Simulation summary

| crystal | space group | method | remark | result |
|---|---|---|---|---|
| RhZn4Ga | C2/c | r2SCAN | - | position of the reflectivity dip 440 nm; reflectivity at the dip wavelength 53 % |
| tetragonal CaRhGa₃ | I4mm, #107 | r2SCAN | - | principal component of the electric field gradient at the calcium site 2.11 ×10²¹ V/m²; asymmetry parameter η of the Ca EFG tensor 0.00; Ca quadrupolar coupling constant CQ (absolute value) 2.08 MHz; highest ν_NQR(Ca) 0.446 MHz |
| rhombohedral C₁₅H₂₁Br₃ | R3, #146 | r2SCAN+rVV10 | - | average electron effective mass 3.90 m₀ |
| orthorhombic NaNdGa₄S₈ | Fddd, #70 | HSE06 | 4f levels left out | calculated bandgap 3.12 eV |
| V3FeRh2 | Cmmm | r2SCAN | - | NN V–Fe separation 2.57 Å; NN V–Rh separation 2.61 Å |
| monoclinic SbP₅O₁₅ | P2₁/m, #11 | r2SCAN+rVV10 | - | mean atomic volume 12.9 Å³/atom |
| tetragonal CaCu₂GeS₄ | I4̄2m, #121 | r2SCAN | - | mean atomic volume 20.4 Å³/atom |
| orthorhombic Mg₅Ga₂As₆ | Pbam, #55 | HSE06 | - | calculated smallest direct gap 0.15 eV; calculated band-gap energy (incl. SOC) 0.10 eV; calculated spin-orbit-corrected direct band-gap energy 0.16 eV |
| tetragonal BaScPd | P4/nmm, #129 | r2SCAN | metallic, and in good metals electrons carry most of the heat | B/G ratio 2.64; longitudinal sound velocity 2.24 km/s; transverse sound velocity 1.12 km/s; average acoustic velocity 1.26 km/s; θD 117 K; minimum lattice thermal conductivity 0.24 W/mK |
| orthorhombic DyCo₅P₃ | Pnma, #62 | r2SCAN | - | mean atomic volume 12.0 Å³/atom |
| tetragonal Ir₅Pt | P4/mmm, #123 | r2SCAN | - | density of states at the Fermi energy 1.02 per eV per atom |
| NaNpF4 | I41/amd | r2SCAN+U | - | E_hull 29 meV/atom; theoretical density 6.31 g/cm³ |